With r2SCAN+rVV10, we obtain for the band of the antisymmetric Hf-N stretch of NH2 bonded to Hf (2 modes per cell) at the reacting site before the step N-H* + N-Hf(NH2)3* → (N)2Hf(NH2)2* + NH3 (earlier: HfCl4 binds at N-H and loses Cl as HCl, then NH3 replaces the grafted group's Cl with NH2, releasing HCl (three times)) on β-Si₃N₄(0001) with 6.0 NH₂/nm² and 6.0 NH/nm² (1.5 nm² surface cell) (remark: less sure, as it couples to atoms that were held) an assigned motion's contribution to the vibrational band of 64 %.
Calculations on the band of the torsion of OH bonded to Mo (mixed with the bend of OH bonded to Mo; the higher in wavenumber of 2 such; one mode per cell) at the reacting site after the step O-MoCl3(OH)* + H2O → O-MoCl2(OH)2* + HCl (earlier: MoCl5 binds at O-H and loses Cl as HCl, then H2O replaces the grafted group's Cl with OH, releasing HCl) on low-cristobalite SiO₂(101) (single-silanol coverage: 4.9 nm⁻²) (1.6 nm² surface cell) with r2SCAN+rVV10 (remark: the product may have lower forms; less sure, as it couples to atoms that were held) yield an assigned motion's contribution to the vibrational band of 62 %.
With r2SCAN+rVV10, we obtain for the band of the torsion of OH bonded to Hf (one mode per cell) at the reacting site before the step O-H* + MoO2Cl2 → O-MoO2Cl* + HCl on amorphous HfO₂ with a surface OH density of 6.7 nm⁻² (1.2 nm² surface cell) (remark: one small patch, and a learned potential made the glass) an assigned motion's contribution to the vibrational band of 79 %.
Calculations on the band of the bend of CH bonded to two C and two Mo (mixed with the bend of CH bonded to two C and Mo; C-C stretch of CH bonded to two C and Mo; the 4th highest in wavenumber of 7 such; 2 modes per cell) at the reacting site after the step RuCp2 → Ru(C5H5)* + C5H5* on adsorbate-free Mo(110) (1.1 nm² surface cell) with r2SCAN+rVV10 (remark: the product may have lower forms) yield an assigned motion's contribution to the vibrational band of 50 %.
Calculations on the band of the scissor of CH2 bonded to C and two Rh (mixed with the antisymmetric deformation of CH3 bonded to C; one mode per cell) at the reacting site before the step Et* + H* → C2H6 (earlier: C2H6 dissociates at a bond to H) on bare Rh(111) (1.0 nm² cell) with r2SCAN+rVV10 yield an assigned motion's contribution to the vibrational band of 46 %.
With r2SCAN+rVV10, we obtain for the band of the torsion of CH3 bonded to N (mixed with the Hf-N stretch of N bonded to two C and Hf; torsion of CH3 bonded to C; one mode per cell) at the reacting site after the step Si-H* + Hf(NEtMe)4 → Si-Hf(NEtMe)3* + HNEtMe on H-passivated Si(111) surface with one H bonded to each top-layer Si (1.2 nm² surface cell) (remark: the product may have lower forms) an assigned motion's contribution to the vibrational band of 38 %.
Calculations on the band of the rock of CH3 bonded to Al (the higher in wavenumber of 2 such; 2 modes per cell) at the reacting site before the step O-H* + O-AlMe2* → (O)2AlMe* + CH4 (earlier: AlMe3 monomer binds at O-H and loses Me as CH4) on amorphous InGaZnO₄ with a surface OH density of 6.9 nm⁻² (1.2 nm² surface cell) with r2SCAN+rVV10 (remark: one small patch, and a learned potential made the glass; noisy force constants) yield an assigned motion's contribution to the vibrational band of 66 %.
Calculations on the band of the rock of SH2 bonded to Zn (mixed with the wag of SH2 bonded to Zn; 2 modes per cell) at the reacting site after the step S-H* + SiMe3(NMe2) → S-SiMe3* + HNMe2 on zinc-blende ZnS(110), with one H2S for each top Zn, a third of them split into SH and H (1.2 nm² cell) with r2SCAN+rVV10 (remark: the product may have lower forms) yield an assigned motion's contribution to the vibrational band of 63 %.
With r2SCAN+rVV10, we obtain for the band of the Hf-Cl stretch of Cl bonded to Hf (one mode per cell) at the reacting site after the step O-H* + O-HfCl3* → (O)2HfCl2* + HCl (earlier: HfCl4 binds at O-H and loses Cl as HCl) on hydroxylated hexagonal La₂O₃(0001) at a coverage of 10.0 OH per nm² (1.2 nm² surface cell) (remark: one of several forms of this termination; the product may have lower forms; less sure, as it couples to atoms that were held) an assigned motion's contribution to the vibrational band of 71 %.